Computed values

In₅Al₂N₃Sb₄ in R3m by PET-OMAD-S (machine-learned potential) (remark: without LO-TO splitting) => highest phonon wavenumber at q = 0 (without LO–TO splitting) 530 1/cm
TaNbWMo in F4̄3m by SevenNet-l3i5 (machine-learned potential) (remark: without LO-TO splitting) => highest phonon wavenumber at q = 0 (without LO–TO splitting) 155 1/cm